Simulation summary

TiPd2Zn in I4/mmm, V substituting for Ti, 1 in 8; HSE06 (remark: doubtful: the average over energy may be far from the value at the Fermi level itself, and can even change the other way); density of states within about 0.4 eV of the Fermi energy: 0.197 states/eV per atom
Sn2Si6C7Ge in R3m, neutral Ge interstitial (Ge_i), 48-atom cell; vdW-DF2; density of states within about 0.4 eV of the Fermi energy: 0.082 states/eV per atom
Ti4Ni2O in Fd-3m, F substituting for O, 1 in 4; PBEsol; density of states within about 0.4 eV of the Fermi energy: 1.109 states/eV per atom; spin polarisation near the Fermi level: 4.08 %; total spin moment per cell: 3.252 μ_B; largest atomic spin magnetic moment: 0.130 μ_B
PdNi2Sn4 in R-3m, neutral Sn interstitial (Sn_i), 28-atom cell; r2SCAN+rVV10; density of states within about 0.4 eV of the Fermi energy: 0.326 states/eV per atom
CuAl3 in I4/mmm, Cd at the Al position (CdAl) (site 1 of 2), 1 in 24; r2SCAN+SOC; density of states within about 0.4 eV of the Fermi energy: 0.353 states/eV per atom
Sn4Si4C5Ge3 in P1, Al at the Si position (AlSi) (site 2 of 4), 1 in 8; v2-sregTM; density of states within about 0.4 eV of the Fermi energy: 0.087 states/eV per atom
Pd3Tl2S2 in R-3m, neutral N interstitial, 28-atom cell; HSE06; density of states within about 0.4 eV of the Fermi energy: 0.358 states/eV per atom
CdSn7O8 in Pmm2, neutral H interstitial (H_i), 32-atom cell; r2SCAN-L; density of states within about 0.4 eV of the Fermi energy: 0.086 states/eV per atom